Simulation summary

Formula	Symmetry	Method	Remark	Result
MgSn	Pmmn, No. 59	PBE	doubtful	average band velocity magnitude at E_F 9.010 10⁵ m/s
AgAl	R-3m, No. 166	PBE+D3	doubtful	average band velocity magnitude at E_F 8.596 10⁵ m/s
PdTe2	P-3m1	r2SCAN	doubtful	average band velocity magnitude at E_F 6.507 10⁵ m/s
ordered W0.5Mo0.5N	P3m1, No. 156	r2SCAN	doubtful	average band velocity magnitude at E_F 3.434 10⁵ m/s
α-cobalt	-	PBEsol	doubtful	average band velocity magnitude at E_F 3.611 10⁵ m/s
NiCu3	Pmmm	r2SCAN	-	average band velocity magnitude at E_F 5.172 10⁵ m/s
delafossite PdCoO2	R-3m, No. 166	LDA	-	average band velocity magnitude at E_F 4.797 10⁵ m/s
omega-Zr	P6/mmm	LDA	doubtful	average band velocity magnitude at E_F 2.973 10⁵ m/s
Heusler Co2FeGe	Fm-3m	PBEsol	-	average band velocity magnitude at E_F 2.504 10⁵ m/s; maximum local spin moment 2.749 μ_B
CoAl3	Pm-3m, No. 221	PBE	doubtful	average band velocity magnitude at E_F 5.446 10⁵ m/s
Ru2FePb	Fm-3m	LDA (VWN)	-	average band velocity magnitude at E_F 3.155 10⁵ m/s; maximum local spin moment 3.055 μ_B
hafnium nitride (HfN)	P63/mmc, No. 194	PW91	doubtful	average band velocity magnitude at E_F 4.932 10⁵ m/s
AgAl3	R-3m, No. 166	vdW-DF-C09	doubtful	average band velocity magnitude at E_F 9.848 10⁵ m/s
CrAsBr	P3m1, No. 156	LDA	-	average band velocity magnitude at E_F 1.915 10⁵ m/s; maximum local spin moment 2.536 μ_B
gadolinium antimonide (GdSb)	Fm-3m, No. 225	PBEsol	-	average band velocity magnitude at E_F 5.929 10⁵ m/s; maximum local spin moment 6.955 μ_B
Co3Fe	Pm-3m, No. 221	PBEsol	-	average band velocity magnitude at E_F 3.209 10⁵ m/s; near-E_F spin polarization -66.38 %; maximum local spin moment 2.575 μ_B
InGaNSb	R3m, No. 160	PBEsol	doubtful	average band velocity magnitude at E_F 4.460 10⁵ m/s
NiCu	P-6m2	PBE	-	average band velocity magnitude at E_F 3.475 10⁵ m/s
ordered TiSi0.5Ge0.5	P-6m2, No. 187	PBEsol	-	average band velocity magnitude at E_F 3.056 10⁵ m/s
CoPd3	Pm-3m, No. 221	PBE	doubtful	average band velocity magnitude at E_F 2.185 10⁵ m/s
PbSn	Pmma, No. 51	PBEsol	doubtful	average band velocity magnitude at E_F 6.139 10⁵ m/s
TaNbAsP	Imm2, No. 44	PBEsol	doubtful	average band velocity magnitude at E_F 3.162 10⁵ m/s
MnFeTe2	P-3m1, No. 164	PBE	-	average band velocity magnitude at E_F 3.594 10⁵ m/s; maximum local spin moment 3.644 μ_B
NiH	Fm-3m	PBE	-	average band velocity magnitude at E_F 4.209 10⁵ m/s